First-principles data

Re on Mo's site beside O on Se's site in free-standing monolayer 2H-MoSe2 by HSE06 hybrid DFT (remark: not checked against measurements) => association energy (neutral defects, > 0 is attractive) -0.07 eV